Simulation summary

We ran r²SCAN on Ta2MnCo9 (P4/mmm) and found that its average net Bader charge per Ta atom is 1.24 e, its average net Bader charge per Mn atom is 0.51 e and its average net Bader charge per Co atom is -0.33 e.